Computed values

The (11-20) surface of PbS in P63/mmc (12.2 Å film) was studied in LDA, where its CBM depth below vacuum equals 4.02 eV. In experiments on PbS (Fm-3m), the electron affinity is 4.6 eV (300 K).
an O4 Pt1 Sn1(110) slab in I4<sub>1</sub>md, tetragonal (11.6 Å film) was studied in PBEsol, where its CBM depth below vacuum equals 6.36 eV.
The (110) surface of CsPSSe2 in Immm (5.7 Å film) was studied in HSE06, where its CBM depth below vacuum equals 2.87 eV.
Within HSE06, an As1 Ga1 In4 Sb4(100) slab in I-4m2, tetragonal (4.5 Å film) is found to have a CBM depth below vacuum of 3.73 eV.
a Mg1 Pb4 Se5(110) slab in C2/m, monoclinic (12.0 Å film) was studied in PBEsol, where its CBM depth below vacuum equals 3.60 eV.
The (010) surface of Li3NbO4 in Pmn21 (11.2 Å film) was studied in r2SCAN, where its CBM depth below vacuum equals 0.91 eV.
A 2D sheet of Hf1 Pt4 S4 Se6 in Cm, monoclinic (2 layers) was studied in r²SCAN+D3(BJ)-ATM+SOC (remark: doubtful), where its CBM depth below vacuum equals 4.85 eV.
A (100) film of BaZnTiSe4 (about 12 Å thick (on the ordered crystal's own axes), with Te for the outermost Se) was studied in TM, where its CBM depth below vacuum equals 4.19 eV.
Within PBEsol, the (010) surface of Pb3S2Se in P21/m (9.0 Å film) (remark: doubtful: the cells may differ in a second way, such as a distortion that only some of them made, so their differences needn't come from the stated change) is found to have a CBM depth below vacuum of 3.63 eV.
A (010)-oriented film of Bi1 S2 Sc1 (about 7 Å thick ({11-20} on the underlying hexagonal axes)) was studied in v2-sregTM, where its CBM depth below vacuum equals 3.99 eV.
Within vdW-DF-cx, a Cd1 Hg4 Se4 Te1(100) slab in I-4m2, tetragonal (6.6 Å film) is found to have a CBM depth below vacuum of 4.67 eV.
a Cd1 Hg1 Te2(001) slab in Pnma, orthorhombic (18.0 Å film) was studied in TASK, where its CBM depth below vacuum equals 3.58 eV.
Within HSE12, the (100) surface of Cd5S4Te in I-4m2 (8.5 Å film) is found to have a CBM depth below vacuum of 3.77 eV.
The (110) surface of YSc2InN4 in Imma (6.9 Å film) was studied in r2SCAN, where its CBM depth below vacuum equals 2.28 eV.
The (100) surface of alpha-V2O5 in Pmmn (3.5 Å film) was studied in PBEsol, where its CBM depth below vacuum equals 5.22 eV. In experiments on V2O5 (Pmmn), the electron affinity is 6.46 eV.
Within HSE06+D3(BJ), a 2D sheet of I3 Pu1 in Cmcm, orthorhombic (1 layer) (remark: doubtful) is found to have a CBM depth below vacuum of 4.44 eV.
Within WC, a Cd1 Cs2 Ge1 Te4(100) slab in I-42m, tetragonal (9.0 Å film) is found to have a CBM depth below vacuum of 3.79 eV.
Within r²SCAN+D4+SOC, the (010) surface of AgCuO2 in P21/c (6.5 Å film) is found to have a CBM depth below vacuum of 5.14 eV.
The (010) surface of LaAuS2 in C2/m (4.6 Å film) was studied in PBEsol, where its CBM depth below vacuum equals 3.43 eV.
Within PBEsol, the (11-20) surface of Pb2CGe in R3m (4.0 Å film) is found to have a CBM depth below vacuum of 4.00 eV.
an As2 Ba1 P1(001) slab in C2/m, monoclinic (9.0 Å film) was studied in HSE06, where its CBM depth below vacuum equals 2.05 eV.
a Cd1 Na2 O4 Ti1(100) slab in I-4, tetragonal (12.7 Å film) was studied in N12-SX, where its CBM depth below vacuum equals 2.93 eV.
Within HSE06, an O1 Ra1(11-20) slab in P6<sub>3</sub>/mmc, hexagonal (11.6 Å film) is found to have a CBM depth below vacuum of 0.76 eV.
a Cs2 H2 Pd1(001) slab in Pnnm, orthorhombic (8.1 Å film) was studied in HSE06, where its CBM depth below vacuum equals 1.13 eV.